Calculated properties

* HfZrTiO6 in P3m1, no. 156: PBEsol lattice parameter a 3.529 Å, c lattice constant 8.495 Å, density 7.495 g/cm^3, average nearest-neighbour interatomic distance 2.105 Å
* V2CO in R-3m, no. 166, under biaxial strain of -1% in the (0001) plane: PBEsol lattice parameter a 2.904 Å, c lattice constant 14.73 Å, density 6.018 g/cm^3, average nearest-neighbour interatomic distance 2.029 Å, minimum first-shell coordination distance d_min of C 1.976 Å, longest C–X distance (X = first-shell neighbor) 1.976 Å
* Co in Fm-3m: PBE lattice parameter a 3.529 Å, density 8.905 g/cm^3, average nearest-neighbour interatomic distance 2.496 Å; vs experiment: a = 3.554 Å (fcc, powder, in Co-W compact annealed at 800 C, X-ray diffraction), density = 8.7 g/cm³ (β, fcc (A1), 291 K)
* Sc2AlN3 in I4/mmm, no. 139: PBE lattice parameter a 3.129 Å, c lattice constant 13.08 Å, density 4.122 g/cm^3, average nearest-neighbour interatomic distance 2.102 Å
* VCoB2 in I-4m2, no. 119, P = 7.5 GPa: PBEsol lattice parameter a 2.931 Å, c lattice constant 14.97 Å, density 6.792 g/cm^3, average nearest-neighbour interatomic distance 1.944 Å, minimum first-shell coordination distance d_min of Co 2.024 Å, longest Co–X distance (X = first-shell neighbor) 2.119 Å
* Sr2N in R-3m, +1.6% uniaxial strain along [0001]: PBEsol lattice parameter a 3.788 Å, c lattice constant 21.01 Å, density 3.612 g/cm^3, average nearest-neighbour interatomic distance 2.578 Å, minimum first-shell coordination distance d_min of Sr 2.578 Å, longest Sr–X distance (X = first-shell neighbor) 2.578 Å; vs experiment: unstrained Sr2N (R-3m): density = 3.547 g/cm³ (X-ray); unstrained Sr2N (anti-CdCl2 type, R-3m): a = 3.857, c = 20.696 Å (neutron powder diffraction)
* Rb2ScAgBr6 in Fm-3m, no. 225: PBE lattice parameter a 11.06 Å, density 3.948 g/cm^3, average nearest-neighbour interatomic distance 2.933 Å, minimum first-shell coordination distance d_min of Sc 2.664 Å, longest Sc–X distance (X = first-shell neighbor) 2.664 Å
* CsRbSn2I6 in P4/mmm, no. 123, P = 2 GPa: PBEsol lattice parameter a 5.965 Å, c lattice constant 11.92 Å, density 4.768 g/cm^3, average nearest-neighbour interatomic distance 3.224 Å, ⟨d⟩ from the Sn site to its 6 NNs 2.981 Å
* Fe2PtPd in P4/mmm, no. 123, treated as non-magnetic: PBEsol lattice parameter a 3.696 Å, c lattice constant 3.628 Å, density 13.84 g/cm^3, average nearest-neighbour interatomic distance 2.590 Å
* MnFePt in Fmm2, no. 42: PBE lattice parameter a 3.792 Å, b 3.830 Å, c lattice constant 10.78 Å, density 12.98 g/cm^3, average nearest-neighbour interatomic distance 2.559 Å, minimum first-shell coordination distance d_min of Fe 2.507 Å
* Hf2V in P-3m1, at 1 GPa: PBE lattice parameter a 3.142 Å, c lattice constant 13.80 Å, density 11.49 g/cm^3, average nearest-neighbour interatomic distance 2.803 Å, ⟨d⟩ from the V site to its 12 NNs 2.899 Å
* Zr3Si5C8 in P3m1, no. 156, under uniaxial strain of -1% in the [0001] direction: PBE lattice parameter a 3.267 Å, c lattice constant 21.81 Å, density 4.202 g/cm^3, average nearest-neighbour interatomic distance 1.946 Å, minimum first-shell coordination distance d_min of C 1.852 Å, longest C–X distance (X = first-shell neighbor) 2.112 Å